Computed values

VNi2Si (P21/m)
functional: DFT (r2SCAN)
mean distance d_avg of the 11 nearest atoms from the Si site: 2.490 Å